We ran r2SCAN ΔSCF on r2SCAN+rVV10 geometries on a surface Ru atom (bonded to 9 Ru, and to Cl of the adsorbate; level with the adsorbate-free surface's top heavy atom; one of 7 alike) beside the adsorbed product of the step WCl4* → WCl3* + Cl* (earlier: WCl5 dissociates at its bond to Cl) on bare Ru(0001) (coverage 0.99 per nm²) (remark: its lab check passed, but had no case like this; the product may have lower forms) and found that its Fermi-referenced Ru 3d5/2 XPS binding energy calibrated to a single measured peak is 279.70 eV, its Ru 3d5/2 binding energy shift relative to the substrate peak is -0.29 eV, its initial-state part of BE(Ru 3d5/2) − BE(substrate Ru 3d5/2) is -0.25 eV and its Ru 3d5/2 core-level shift from the substrate line (final-state part only) is -0.04 eV.